BaTiS3 (P21/m) was studied in r²SCAN+rVV10, where its bulk over shear modulus equals 2.28, its longitudinal sound speed equals 4.04 km/s, its transverse sound speed equals 2.13 km/s, its mean sound speed equals 2.38 km/s, its Debye temperature equals 245 K and its minimum lattice thermal conductivity equals 0.55 W/(m K). V2IrB2 (Pnnm, no. 58) was studied in DFT-r2SCAN (remark: metallic, and in good metals electrons carry most of the heat), where its bulk over shear modulus equals 1.94, its longitudinal sound speed equals 6.96 km/s, its transverse sound speed equals 3.85 km/s, its mean sound speed equals 4.29 km/s, its Debye temperature equals 590 K and its minimum lattice thermal conductivity equals 1.7 W/(m K).